DFT results

| formula | space group | method | remark | threshold energy for direct absorption of 1 per micrometer [eV] | calculated onset energy in excess of the band gap Eg [eV] | threshold energy for direct absorption of 10 per micrometer [eV] | 589 nm absorption coefficient due to k-conserving transitions [per μm] | photovoltaic efficiency limit of a 0.5 μm film from direct optical transitions [%] |
|---|---|---|---|---|---|---|---|---|
| C12H8N2O7S | No. 9 | r2SCAN+rVV10 shifted to the HSE06 gap | - | 3.84 | 0.09 | 3.96 | 0.00 | 0.2 |
| KPmO2 | No. 166 | r2SCAN shifted to the HSE06 gap | 4f levels left out | 5.33 | 0.12 | 5.55 | 0.00 | 0.0 |